DFT results

amorphous Ge8Te78Se14 | r2SCAN+rVV10 (remark: a learned potential made the glass) | phonon heat capacity C_v(100 K) in the harmonic approximation 0.176 J/(g K) | phonon heat capacity C_v(150 K) in the harmonic approximation 0.195 J/(g K) | phonon heat capacity C_v(200 K) in the harmonic approximation 0.202 J/(g K) | phonon heat capacity C_v(250 K) in the harmonic approximation 0.206 J/(g K) | phonon heat capacity C_v(300 K) in the harmonic approximation 0.209 J/(g K) | phonon heat capacity C_v(400 K) in the harmonic approximation 0.211 J/(g K)
amorphous Se-Sb-Ga (17 at.% Sb and 7 at.% Ga, balance Se) | r2SCAN+rVV10 (remark: a learned potential made the glass) | phonon heat capacity C_v(100 K) in the harmonic approximation 0.215 J/(g K) | phonon heat capacity C_v(150 K) in the harmonic approximation 0.250 J/(g K) | phonon heat capacity C_v(200 K) in the harmonic approximation 0.266 J/(g K) | phonon heat capacity C_v(250 K) in the harmonic approximation 0.275 J/(g K) | phonon heat capacity C_v(300 K) in the harmonic approximation 0.279 J/(g K) | phonon heat capacity C_v(400 K) in the harmonic approximation 0.285 J/(g K)
amorphous Ti62Ba19Si12Bi7 oxide | r2SCAN+rVV10 (remark: a learned potential made the glass) | phonon heat capacity C_v(500 K) in the harmonic approximation 0.598 J/(g K) | phonon heat capacity C_v(600 K) in the harmonic approximation 0.620 J/(g K)
amorphous Ti-Si-O (cation ratio Ti:Si = 72:28) | r2SCAN+rVV10 (remark: a learned potential made the glass) | phonon heat capacity C_v(100 K) in the harmonic approximation 0.248 J/(g K) | phonon heat capacity C_v(150 K) in the harmonic approximation 0.398 J/(g K) | phonon heat capacity C_v(200 K) in the harmonic approximation 0.520 J/(g K) | phonon heat capacity C_v(250 K) in the harmonic approximation 0.616 J/(g K) | phonon heat capacity C_v(300 K) in the harmonic approximation 0.690 J/(g K) | phonon heat capacity C_v(400 K) in the harmonic approximation 0.791 J/(g K)
amorphous zinc gallium tin oxide (Ga/(Zn+Ga+Sn) = 0.35, Sn/(Zn+Ga+Sn) = 0.19) | r2SCAN+rVV10 (remark: a learned potential made the glass) | phonon heat capacity C_v(100 K) in the harmonic approximation 0.205 J/(g K) | phonon heat capacity C_v(150 K) in the harmonic approximation 0.297 J/(g K) | phonon heat capacity C_v(200 K) in the harmonic approximation 0.368 J/(g K) | phonon heat capacity C_v(250 K) in the harmonic approximation 0.421 J/(g K) | phonon heat capacity C_v(300 K) in the harmonic approximation 0.459 J/(g K) | phonon heat capacity C_v(400 K) in the harmonic approximation 0.508 J/(g K)
amorphous indium aluminum magnesium oxide (In0.78Al0.13Mg0.09O1.455) | r2SCAN+rVV10 (remark: a learned potential made the glass) | phonon heat capacity C_v(100 K) in the harmonic approximation 0.171 J/(g K) | phonon heat capacity C_v(150 K) in the harmonic approximation 0.254 J/(g K) | phonon heat capacity C_v(200 K) in the harmonic approximation 0.319 J/(g K) | phonon heat capacity C_v(250 K) in the harmonic approximation 0.366 J/(g K) | phonon heat capacity C_v(300 K) in the harmonic approximation 0.400 J/(g K) | phonon heat capacity C_v(400 K) in the harmonic approximation 0.443 J/(g K)
amorphous LaAlZrON (20.7 at.% La, 13.8 at.% Al, 6.1 at.% Zr, 49.8 at.% O and 9.5 at.% N) | r2SCAN+rVV10 (remark: a learned potential made the glass) | phonon heat capacity C_v(500 K) in the harmonic approximation 0.472 J/(g K) | phonon heat capacity C_v(600 K) in the harmonic approximation 0.487 J/(g K)
amorphous Zr-Ir-Cu-Ta (26 at.% Ir, 21 at.% Cu and 17 at.% Ta, balance Zr) | r²SCAN (remark: a learned potential made the glass) | phonon heat capacity C_v(100 K) in the harmonic approximation 0.142 J/(g K) | phonon heat capacity C_v(150 K) in the harmonic approximation 0.168 J/(g K) | phonon heat capacity C_v(200 K) in the harmonic approximation 0.180 J/(g K) | phonon heat capacity C_v(250 K) in the harmonic approximation 0.185 J/(g K) | phonon heat capacity C_v(300 K) in the harmonic approximation 0.189 J/(g K) | phonon heat capacity C_v(400 K) in the harmonic approximation 0.192 J/(g K)
amorphous Co-P-B (18 at.% P and 5 at.% B, balance Co) | r²SCAN (remark: a learned potential made the glass) | phonon heat capacity C_v(100 K) in the harmonic approximation 0.232 J/(g K) | phonon heat capacity C_v(150 K) in the harmonic approximation 0.325 J/(g K) | phonon heat capacity C_v(200 K) in the harmonic approximation 0.378 J/(g K) | phonon heat capacity C_v(250 K) in the harmonic approximation 0.410 J/(g K) | phonon heat capacity C_v(300 K) in the harmonic approximation 0.429 J/(g K) | phonon heat capacity C_v(400 K) in the harmonic approximation 0.452 J/(g K)
amorphous silicon boron oxide (Si0.82B0.18O1.91) | r2SCAN+rVV10 (remark: a learned potential made the glass; the cells have voids) | phonon heat capacity C_v(100 K) in the harmonic approximation 0.274 J/(g K) | phonon heat capacity C_v(150 K) in the harmonic approximation 0.422 J/(g K) | phonon heat capacity C_v(200 K) in the harmonic approximation 0.550 J/(g K) | phonon heat capacity C_v(250 K) in the harmonic approximation 0.658 J/(g K) | phonon heat capacity C_v(300 K) in the harmonic approximation 0.752 J/(g K) | phonon heat capacity C_v(400 K) in the harmonic approximation 0.898 J/(g K)
amorphous niobium barium silicon oxide (Ba/(Nb+Ba+Si) = 0.27, Si/(Nb+Ba+Si) = 0.2) | r2SCAN+rVV10 (remark: a learned potential made the glass) | phonon heat capacity C_v(500 K) in the harmonic approximation 0.526 J/(g K) | phonon heat capacity C_v(600 K) in the harmonic approximation 0.546 J/(g K)
amorphous Si56Al24B20 oxynitride with 49% N | r2SCAN+rVV10 (remark: a learned potential made the glass) | phonon heat capacity C_v(500 K) in the harmonic approximation 1.02 J/(g K) | phonon heat capacity C_v(600 K) in the harmonic approximation 1.09 J/(g K)
amorphous zinc gallium silicon oxide (Ga/(Zn+Ga+Si) = 0.38, Si/(Zn+Ga+Si) = 0.1) | r2SCAN+rVV10 (remark: a learned potential made the glass) | phonon heat capacity C_v(100 K) in the harmonic approximation 0.229 J/(g K) | phonon heat capacity C_v(150 K) in the harmonic approximation 0.329 J/(g K) | phonon heat capacity C_v(200 K) in the harmonic approximation 0.407 J/(g K) | phonon heat capacity C_v(250 K) in the harmonic approximation 0.466 J/(g K) | phonon heat capacity C_v(300 K) in the harmonic approximation 0.510 J/(g K) | phonon heat capacity C_v(400 K) in the harmonic approximation 0.568 J/(g K)
amorphous aluminum boron magnesium oxide (B/(Al+B+Mg) = 0.32, Mg/(Al+B+Mg) = 0.06) | r2SCAN+rVV10 (remark: a learned potential made the glass) | phonon heat capacity C_v(500 K) in the harmonic approximation 1.08 J/(g K) | phonon heat capacity C_v(600 K) in the harmonic approximation 1.15 J/(g K)
amorphous Fe-Si-B-Nb (18 at.% Si, 12 at.% B and 7 at.% Nb, balance Fe) | r²SCAN (remark: a learned potential made the glass) | phonon heat capacity C_v(500 K) in the harmonic approximation 0.489 J/(g K) | phonon heat capacity C_v(600 K) in the harmonic approximation 0.497 J/(g K)
amorphous hafnium zirconium lutetium aluminum oxide (Zr/(Hf+Zr+Lu+Al) = 0.11, Lu/(Hf+Zr+Lu+Al) = 0.1, Al/(Hf+Zr+Lu+Al) = 0.08) | r2SCAN+rVV10 (remark: a learned potential made the glass) | phonon heat capacity C_v(500 K) in the harmonic approximation 0.346 J/(g K) | phonon heat capacity C_v(600 K) in the harmonic approximation 0.358 J/(g K)
amorphous hafnium aluminum lanthanum oxide (Al/(Hf+Al+La) = 0.33, La/(Hf+Al+La) = 0.3) | r2SCAN+rVV10 (remark: a learned potential made the glass) | phonon heat capacity C_v(100 K) in the harmonic approximation 0.149 J/(g K) | phonon heat capacity C_v(150 K) in the harmonic approximation 0.220 J/(g K) | phonon heat capacity C_v(200 K) in the harmonic approximation 0.276 J/(g K) | phonon heat capacity C_v(250 K) in the harmonic approximation 0.318 J/(g K) | phonon heat capacity C_v(300 K) in the harmonic approximation 0.350 J/(g K) | phonon heat capacity C_v(400 K) in the harmonic approximation 0.390 J/(g K)
amorphous silicon magnesium oxide (Mg/(Si+Mg) = 0.37) | r2SCAN+rVV10 (remark: a learned potential made the glass) | phonon heat capacity C_v(100 K) in the harmonic approximation 0.274 J/(g K) | phonon heat capacity C_v(150 K) in the harmonic approximation 0.442 J/(g K) | phonon heat capacity C_v(200 K) in the harmonic approximation 0.581 J/(g K) | phonon heat capacity C_v(250 K) in the harmonic approximation 0.694 J/(g K) | phonon heat capacity C_v(300 K) in the harmonic approximation 0.785 J/(g K) | phonon heat capacity C_v(400 K) in the harmonic approximation 0.919 J/(g K)
amorphous Se-As-Sb (42 at.% As and 6 at.% Sb, balance Se) | r2SCAN+rVV10 (remark: a learned potential made the glass) | phonon heat capacity C_v(100 K) in the harmonic approximation 0.220 J/(g K) | phonon heat capacity C_v(150 K) in the harmonic approximation 0.261 J/(g K) | phonon heat capacity C_v(200 K) in the harmonic approximation 0.281 J/(g K) | phonon heat capacity C_v(250 K) in the harmonic approximation 0.291 J/(g K) | phonon heat capacity C_v(300 K) in the harmonic approximation 0.297 J/(g K) | phonon heat capacity C_v(400 K) in the harmonic approximation 0.304 J/(g K)
amorphous As-Se-Si (36 at.% Se and 20 at.% Si, balance As) | r2SCAN+rVV10 (remark: a learned potential made the glass) | phonon heat capacity C_v(500 K) in the harmonic approximation 0.359 J/(g K) | phonon heat capacity C_v(600 K) in the harmonic approximation 0.363 J/(g K)
amorphous tantalum aluminum hafnium oxide (Al/(Ta+Al+Hf) = 0.31, Hf/(Ta+Al+Hf) = 0.31) | r2SCAN+rVV10 (remark: a learned potential made the glass) | phonon heat capacity C_v(100 K) in the harmonic approximation 0.133 J/(g K) | phonon heat capacity C_v(150 K) in the harmonic approximation 0.200 J/(g K) | phonon heat capacity C_v(200 K) in the harmonic approximation 0.254 J/(g K) | phonon heat capacity C_v(250 K) in the harmonic approximation 0.296 J/(g K) | phonon heat capacity C_v(300 K) in the harmonic approximation 0.329 J/(g K) | phonon heat capacity C_v(400 K) in the harmonic approximation 0.372 J/(g K)
amorphous zinc tungsten indium oxide (W/(Zn+W+In) = 0.2, In/(Zn+W+In) = 0.06) | r2SCAN+rVV10 (remark: a learned potential made the glass) | phonon heat capacity C_v(500 K) in the harmonic approximation 0.474 J/(g K) | phonon heat capacity C_v(600 K) in the harmonic approximation 0.489 J/(g K)
amorphous hafnium lanthanum silicon oxide (La/(Hf+La+Si) = 0.27, Si/(Hf+La+Si) = 0.13) | r2SCAN+rVV10 (remark: a learned potential made the glass) | phonon heat capacity C_v(100 K) in the harmonic approximation 0.136 J/(g K) | phonon heat capacity C_v(150 K) in the harmonic approximation 0.197 J/(g K) | phonon heat capacity C_v(200 K) in the harmonic approximation 0.243 J/(g K) | phonon heat capacity C_v(250 K) in the harmonic approximation 0.278 J/(g K) | phonon heat capacity C_v(300 K) in the harmonic approximation 0.304 J/(g K) | phonon heat capacity C_v(400 K) in the harmonic approximation 0.337 J/(g K)
amorphous Zr-Hf-Si-O (cation ratio Zr:Hf:Si = 73:19:8) | r2SCAN+rVV10 (remark: a learned potential made the glass) | phonon heat capacity C_v(500 K) in the harmonic approximation 0.492 J/(g K) | phonon heat capacity C_v(600 K) in the harmonic approximation 0.509 J/(g K)